| Formula | Space group | Functional | CBM effective mass [m_e] |
|---|---|---|---|
| BaBF5 | Pmn21, No. 31 | DFT (PBEsol) | 0.56 |